Computed values

With MEAM (force field), we obtain for a (10-10) slab of CrNi5 in P-62m (14.7 Å thick film) a γ_surf of 1.95 J/m2.
With BEEF-vdW, we obtain for a (010) slab of In2Al2PSb3 in Cm (6.6 Å thick film) (remark: doubtful: it includes the strain energy of another functional's geometry) a γ_surf of 0.54 J/m2.
With LDA, we obtain for a (10-10) slab of Ru3Ir2Co in P-3m1 (9.2 Å thick film) (remark: doubtful: it includes the strain energy of another functional's geometry) a γ_surf of 3.64 J/m2.
Calculations on a (010) slab of Cd2HgTe3 in Imm2 (6.9 Å thick film) with r²SCAN+D3(BJ)-ATM yield a γ_surf of 0.37 J/m2.
Calculations on a (110) slab of Sc2FePt in P4/mmm (4.5 Å thick film) with r2SCAN yield a γ_surf of 1.67 J/m2.
With r²SCAN+D3(BJ)+SOC, we obtain for the (100) surface of Zr4NbN4 in I4/m (14.1 Å film) (remark: doubtful: it includes the strain energy of another functional's geometry) a γ_surf of 2.56 J/m2.
Calculations on the (110) surface of BaTiO3 in C2/c (15.1 Å film) with PBEsol yield a γ_surf of 0.45 J/m2.
With r²SCAN+D3(BJ), we obtain for a (100) slab of CuIn2AsS2 in I-4m2 (6.1 Å thick film) a γ_surf of 0.75 J/m2.
With LDA, we obtain for a (11-20) slab of Sc2PBi in R3m (7.4 Å thick film) (remark: doubtful: it includes the strain energy of another functional's geometry) a γ_surf of 1.27 J/m2.
With MACE-MPA-0 (machine-learned potential), we obtain for a (110) slab of Sc5Co in C2/m (12.4 Å thick film) a γ_surf of 1.20 J/m2.
With SCAN+rVV10, we obtain for a (110) slab of Ag9Cu in P4/m (9.0 Å thick film) (remark: doubtful: it includes the strain energy of another functional's geometry) a γ_surf of 1.40 J/m2.
With HSE06, we obtain for a (100) slab of CaMg2Cu4 in I4/mmm (13.1 Å thick film) (remark: doubtful: it includes the strain energy of another functional's geometry) a γ_surf of 1.11 J/m2.
With PBEsol, we obtain for a (100) slab of Ni7Si3 in C2/m (11.9 Å thick film) a γ_surf of 2.18 J/m2.
With LDA, we obtain for a (11-20) slab of Ga2AlBAs4 in R3m (3.9 Å thick film) (remark: doubtful: it includes the strain energy of another functional's geometry) a γ_surf of 0.60 J/m2.
With HSE06, we obtain for the (110) surface of HfCu2In in Fm-3m (8.9 Å film) (remark: doubtful: it includes the strain energy of another functional's geometry) a γ_surf of 1.57 J/m2.
Calculations on a (100) slab of Co3Pt3Ni2 in Immm (7.3 Å thick film) with PET-OMat-S (machine-learned potential) yield a γ_surf of 2.23 J/m2.
Calculations on a (11-20) slab of Sr2NiGe in R3m (4.2 Å thick film) with HSE06 (remark: doubtful: it includes the strain energy of another functional's geometry) yield a γ_surf of 0.65 J/m2.
With HSE06, we obtain for a (001) slab of HfW2TiO8 in Immm (6.9 Å thick film) (remark: doubtful: it includes the strain energy of another functional's geometry) a γ_surf of 0.96 J/m2.
With PBEsol, we obtain for a (11-20) slab of ScCuOS in R-3m (3.6 Å thick film) a γ_surf of 0.80 J/m2.
Calculations on the (100) surface of Ir3Rh in I4/mmm (5.7 Å film) with HISS (remark: doubtful: it includes the strain energy of another functional's geometry) yield a γ_surf of 3.50 J/m2.
Calculations on the (100) surface of Ba2Mg6In in C2/m (10.6 Å film) with HSE06 (remark: doubtful: it includes the strain energy of another functional's geometry) yield a γ_surf of 0.48 J/m2.
With PET-OMAD-S (machine-learned potential), we obtain for a (10-10) slab of PtAu in P6_3/mmc (14.5 Å thick film) a γ_surf of 1.17 J/m2.
Calculations on a (010) slab of InTeS in P2_1/c (10.4 Å thick film) with PBEsol+D3(BJ) (remark: doubtful: it includes the strain energy of another functional's geometry) yield a γ_surf of 0.51 J/m2.
With r2SCAN, we obtain for the (100) surface of Pd4Au3Al in I4/mmm (8.2 Å film) a γ_surf of 1.37 J/m2.
With r2SCAN, we obtain for the (11-20) surface of HgSnSe in P3m1 (4.1 Å film) a γ_surf of 0.23 J/m2.
Calculations on a (100) slab of Ag2S3 in Fdd2 (6.0 Å thick film) with r²SCAN+D4 yield a γ_surf of 0.54 J/m2.
Calculations on a (001) slab of LaPd4Sn2 in P4_2/mnm (8.5 Å thick film) with PBEsol yield a γ_surf of 1.39 J/m2.
Calculations on the (11-20) surface of GeSi6C in R3m (7.4 Å film) with HSE06 (remark: doubtful: it includes the strain energy of another functional's geometry) yield a γ_surf of 1.35 J/m2.
With r2SCAN, we obtain for the (001) surface of MgSi2O5 in Cmcm (9.6 Å film) a γ_surf of 0.91 J/m2.
With r2SCAN, we obtain for a (001) slab of Ti4NiAl7 in Immm (12.0 Å thick film) a γ_surf of 1.81 J/m2.
Measurements on CaO (Fm-3m) find a mean surface energy of 1.31 J/m² (heat of solution). Calculations on the (10-11) surface of CaO in P63/mmc (8.3 Å film) with HSE06 yield a γ_surf of 1.24 J/m2.
Calculations on the (001) surface of Pt5Ge2 in C2/c (11.1 Å film) with PBEsol yield a γ_surf of 1.86 J/m2.